DFT results

Calculations on Ag4FeO3 (Cc) with PBE+U yield a largest local magnetic moment (spin contribution) of 3.810 Bohr magnetons.

With HSEsol, we obtain for CrMnTe2 (P-3m1) a largest local magnetic moment (spin contribution) of 4.289 Bohr magnetons.